Calculated properties

1. HCHO(ads) → CH₂(ads) + O(ads) on Ir(111) at a CH₂CHCH₂ precoverage of 2.9 nm⁻², 1.03 nm² of surface per periodic cell: RPBE//rev-vdW-DF2 (remark: not checked against measurements) reaction energy (each species adsorbed separately) -0.22 eV
2. Langmuir–Hinshelwood step H₂* + Cl* → HCl* + H* on the (211) surface of Rh precovered with 5.6 Cl per nm², 1.07 nm² of surface per periodic cell: r²SCAN+rVV10//rev-vdW-DF2 (remark: not checked against measurements; the slab's lower magnetic state isn't used) reaction energy (each species adsorbed separately) 0.13 eV